compound	space group	system	method	remark	result	observed
ordered TiGe0.4Si0.6	P2/m	at 3 GPa	LAK	doubtful	density of states within about 0.2 eV of the Fermi level 0.462 states/eV per atom	-
Y2TiAu6	P6/mmm	-	MACE-MPA-0 (machine-learned potential)	-	bulk modulus 98 GPa	-
LaSnSbO6	P-31c	-	MACE-MPA-0 (machine-learned potential)	-	shear modulus (Hill average) 53.71 GPa; Young's modulus (Hill average) 140.8 GPa; highest zone-centre vibration of the computed cell 637.7 cm⁻¹; energy relative to the P312 order -1.170 meV/atom; Poisson's ratio (Hill average) 0.310; longitudinal speed of sound in a polycrystal 5.704 km/s	-
AlInB8P6Sb4	Pm	-1% uniaxial strain along [010]	HSE06	-	lattice constant a 6.166 Å; lattice constant b 3.518 Å; lattice constant c 14.97 Å; density 4.652 g/cm³; mean distance to the nearest neighbour 2.062 Å; shortest distance from Sb to its first shell of neighbours 2.191 Å	-
FeSi-type chromium monosilicide	-	-1.5% uniaxial strain along [110]	r²SCAN	-	theoretical band gap 0.00 eV	unstrained CrSi (P213): band gap = 0 eV (metallic, no gap)
BaNiPb2	Cmcm	+1% uniaxial strain along [100]	r²SCAN	-	density of states within about 0.2 eV of the Fermi level 0.648 states/eV per atom; energy relative to the unstrained cell 0.476 meV/atom; uniaxial stress, positive in tension 0.526 GPa	-
Pt6Co5Si	Cmmm	-	GGA-PBEsol	-	theoretical band gap 0.00 eV	-
wurtzite cadmium telluride	-	+1.6% biaxial strain in the (10-10) plane, other dimensions held	r²SCAN	-	mean electron effective mass 0.09 m_e	unstrained CdTe (zincblende, F-43m): electron mass = 0.11 m_e (300 K)
PbCd2SeTe2	P3m1	at 1 GPa	GGA-PBEsol	-	hole mass (harmonic mean over directions) 0.301 m_e	-
Sn9Si7	P3m1	+0.75% biaxial strain in the (0001) plane	MACE-MPA-0 (machine-learned potential)	-	energy relative to the unstrained cell 0.852 meV/atom; mean in-plane stress, positive in tension 0.632 GPa	-
wolframite-type nickel molybdate	-	-1% biaxial strain in the (001) plane	HSE06	-	longest distance from Mo to its first shell of neighbours 2.137 Å; strain normal to the (001) plane 0.776 %	-
In3AlP3As	Cm	+2.4% biaxial strain in the (010) plane, other dimensions held	r2SCAN+D3(BJ)	-	hole mass (harmonic mean over directions) 0.184 m_e	-
RuCo2IrRh2Al6	Pmm2	-	r²SCAN	-	density 8.529 g/cm³; mean distance to the nearest neighbour 2.515 Å; lattice constant a 2.942 Å; lattice constant b 5.847 Å; lattice constant c 8.816 Å; mean distance from the Ir site to its 14 nearest neighbours 2.740 Å	-
HfPtGe	P-62m	-	PET-MAD-S 1.6 (machine-learned potential)	doubtful: the cell is unstable against strain in DFT	shear modulus (Hill average) 53.15 GPa; Young's modulus (Hill average) 143.9 GPa; Poisson's ratio (Hill average) 0.354; longitudinal speed of sound in a polycrystal 4.020 km/s; transverse speed of sound in a polycrystal 1.911 km/s; elastic Debye temperature 249.1 K	-
PdGeS	Pca21	+0.75% biaxial strain in the (010) plane	r²SCAN	-	median energy of the optical transitions 2.305 eV; energy relative to the unstrained cell 1.498 meV/atom; mean in-plane stress, positive in tension 1.958 GPa	-
H4PdO2I2	Pmna	at 2.5 GPa	TASK	-	median energy of the optical transitions 2.965 eV	-
Mn2SbBi	R-3m	on the lattice of Sc2SbBi	r²SCAN	-	bulk modulus 35 GPa	-
Ba3Pb2Ge2	Immm	-	PET-OMat-S (machine-learned potential)	-	volume 37.0 Å³/atom	-
Pb4CdS5	Immm	-	r²SCAN	-	hole mass (harmonic mean over directions) 0.322 m_e	-
Mn4CrSi3	I4/mcm	-	SevenNet-0 (machine-learned potential)	-	bulk modulus 157 GPa	-
CoPt2Cu2Al	Fmm2	-	r²SCAN	doubtful: the cells may be in different spin or electronic states, so their differences needn't come from the stated change	net magnetic moment 0.30 μB/atom	-
Mn3AsCl2Br	Pm	-1% biaxial strain in the (010) plane	HSE06	-	largest spin moment on one atom 4.544 μB	-
PtCuAl	Imma	-	r²SCAN	doubtful: it includes the strain energy of another functional's geometry	formation energy -0.46 eV/atom	-
ReWZr2S8	P3m1	-	optB86b-vdW	-	density of states within about 0.4 eV of the Fermi level 0.372 states/eV per atom	-